{"formula": "TeO3", "sg": "No. 167", "case": "Au-on-Te substitution, x_Au = 12.5%", "xc": "GGA-PBEsol", "remark": "doubtful", "net spin moment of the cell [μB]": 0.409, "largest spin moment on one atom [μB]": 0.046}
{"formula": "TaIr3", "sg": "R-3m", "case": "(0001) surface, 11.1 Å film", "xc": "r2SCAN+SOC", "work function [eV]": 5.4}
{"formula": "(100)-oriented USiSe surface", "sg": "No. 139", "case": "d_slab = 5.8 Å", "xc": "GGA-PBEsol", "work function [eV]": 3.8}
{"formula": "CrVMoO7", "sg": "No. 2", "xc": "HSE", "computed widest gap near the Fermi level [eV]": 3.485, "computed gap between filled and empty levels [eV]": 3.485, "largest spin moment on one atom [μB]": 2.545}